First-principles data

Calculations on perovskite RbCuF3 [I4/mcm] with r²SCAN yield a ρ_calc of 4.907 g/cm3, an average nearest-neighbor distance of 2.104 Å, a cell parameter a of 5.938 Å, a unit-cell edge length c of 7.908 Å and a mean interatomic distance between rubidium and its 12 nearest neighbouring atoms of 2.918 Å. When it is measured, a = 6.023, c = 7.912 Å.
With DFT-LDA, we obtain for Cs2MoOCl5 [I4mm] a mh* (harmonic average over directions) of 2.880 mₑ and a maximum local spin moment of 0.786 μB.
Calculations on the Ag-Cu-Al compound AgCu2Al4 [R-3m] with PET-OMAD-S (machine-learned potential) yield an incompressibility of 93 GPa.
With r²SCAN, we obtain for the Ni-Al compound Ni2Al5 [C2/c] (remark: doubtful: it includes the strain energy of another functional's geometry) an E_form of -0.43 eV/atom.